Within HSE06 ΔSCF on r2SCAN+rVV10 geometries, a surface O atom (bonded to 2 Hf; accepting an H bond from N; 1.3 Å below the adsorbate-free surface's top heavy atom) beside reacted Al(NMe2)3 (turned into C6H19AlN3 (with H from the slab, on Hf and O)) on HfO₂ (amorphous, 6.7 surface OH per nm²) (θ = 0.84 nm⁻²) (remark: its lab check passed, but had no case like this; one small patch, and a learned potential made the glass; other products may be lower) is found to have a core-level O 1s binding energy (from the vacuum level of the adsorbate-free surface, calibrated to one measured line) of 534.30 eV and a core-level O 1s binding-energy shift (relative to the substrate's own line) of -0.05 eV.
Within PBEsol ΔSCF on r2SCAN+rVV10 geometries, a surface O atom (bonded to H and Si, and to Al of the adsorbate; donating an H bond to O; level with the adsorbate-free surface's top heavy atom) beside intact adsorbed AlMe2Cl on α-quartz SiO₂(10-10) surface with vicinal silanols at 7.6 per square nanometre (θ = 0.76 nm⁻²) (remark: its lab check passed, but had no case like this) is found to have a core-level O 1s binding energy (from the vacuum level of the adsorbate-free surface, calibrated to one measured line) of 539.02 eV and a core-level O 1s binding-energy shift (relative to the substrate's own line) of 0.94 eV.